1. B2Ba2O6Sr [R-3m], Si substitutional on B (Si_B), substituted fraction x = 1/8: MS1 M_tot per cell 1 Bohr magnetons, largest atomic spin magnetic moment 0.146 Bohr magnetons